## Zr₂TaC₃ in C2/m
r2SCAN meta-GGA results
enthalpy of formation: -0.94 eV atom⁻¹

## CsTlMnCl4 in P21/m, (010) surface
r2SCAN+U+rVV10 results
γ_surf: 0.20 J/m^2

## Sc6FeAs2 in P-62m, (10-10) surface
r2SCAN+rVV10 results
γ_surf: 1.18 J/m^2

## Cd₃BeSe₄ in P4̄3m
DD-RSH-CAM with spin-orbit coupling results
calculated energy band gap: 2.46 eV